B3LYP-D4/C-PCM with no outer waters predicts that [Pd(HSO4)(H2O)3]⁺(aq) (square planar, singlet, ligand bound by 1 sulfuryl O, protonated at sulfuryl O; ligand, in any protonation state: sulfate) has a bond length from Pd to the sulfuryl O of the ligand of 2.022 angstrom, a shortest Pd–OH2 bond length of 2.037 angstrom and a greatest palladium–oxygen bond length to an aqua ligand of 2.050 angstrom.